Computed values

CoNiCu (C2), under biaxial strain of -3% in the (010) plane
functional: MACE-MPA-0 (machine-learned potential)
strain energy per atom: 22.88 meV per atom
mean biaxial stress (tension positive): -11.12 GPa

ordered W0.75Mo0.25S2 (Imm2), -2% axial strain in the [100] direction
functional: MACE-MPA-0+D3(BJ) (machine-learned potential)
strain energy per atom: 6.027 meV per atom
applied uniaxial stress (σ > 0 for tension): -5.478 GPa

V2InC (P63/mmc), +1.5% uniaxial strain along [1-100]
functional: MACE-MPA-0 (machine-learned potential)
strain energy per atom: 2.031 meV per atom
applied uniaxial stress (σ > 0 for tension): 3.216 GPa

GaAlO3 (Cm), -0.75% biaxial strain in the (100) plane
functional: PBEsol
strain energy per atom: 1.061 meV per atom
mean biaxial stress (tension positive): -2.044 GPa

Sr2GaNbO6 (P4/mmm), +3.6% shear, axes [100] and [001]
functional: PBEsol
strain energy per atom: 4.554 meV per atom
shearing stress: 3.272 GPa

ordered Ge0.5Si0.5O2 (I41md), +2.25% strain along [001], no Poisson relaxation
functional: rigid-ion Morse (force field)
strain energy per atom: 7.870 meV per atom
applied uniaxial stress (σ > 0 for tension): 12.11 GPa

In6AlP5As2 (R3m), under biaxial strain of +1.5% in the (0001) plane
functional: PET-OMat-S (machine-learned potential)
strain energy per atom: 4.439 meV per atom
mean biaxial stress (tension positive): 1.769 GPa

ordered Al1.5Ga0.5O3 (Cm), under biaxial strain of -1.5% in the (010) plane
functional: r2SCAN
strain energy per atom: 6.098 meV per atom
mean biaxial stress (tension positive): -6.829 GPa

stannite-type Cu2ZnGeTe4, ε_biax = +2% in the (100) plane, all other strains zero
functional: PBE+D3(BJ)
strain energy per atom: 7.527 meV per atom
mean biaxial stress (tension positive): 2.108 GPa

YAlO3 (R32), under biaxial strain of -2% in the (0001) plane
functional: MACE-MPA-0 (machine-learned potential)
strain energy per atom: 10.13 meV per atom
mean biaxial stress (tension positive): -7.039 GPa

MnZnPI (Cm), under biaxial strain of +1.5% in the (010) plane
functional: PET-OMat-S (machine-learned potential)
remark: doubtful
strain energy per atom: 1.719 meV per atom
mean biaxial stress (tension positive): 0.682 GPa

GeSi2O6 (C2), under biaxial strain of -1.5% in the (001) plane
functional: rigid-ion Morse (force field)
strain energy per atom: 1.483 meV per atom
mean biaxial stress (tension positive): -1.177 GPa

TiSiO4 (P2), +2.4% biaxial strain in the (001) plane
functional: MACE-MPA-0 (machine-learned potential)
strain energy per atom: 2.548 meV per atom
mean biaxial stress (tension positive): 1.130 GPa

hexagonal Y2O2S, under biaxial strain of -1% in the (11-20) plane
functional: PET-OMat-S (machine-learned potential)
strain energy per atom: 2.150 meV per atom
mean biaxial stress (tension positive): -2.089 GPa

HfO2 (Pca21), +3% axial strain in the [100] direction
functional: CHGNet 0.3.0+D3(BJ) (machine-learned potential)
strain energy per atom: 6.595 meV per atom
applied uniaxial stress (σ > 0 for tension): 5.653 GPa

WMoS2Se2 (Pm), ε_biax = +2% in the (001) plane, all other strains zero
functional: HSE06
remark: doubtful: it includes the strain energy of another functional's geometry
strain energy per atom: 6.119 meV per atom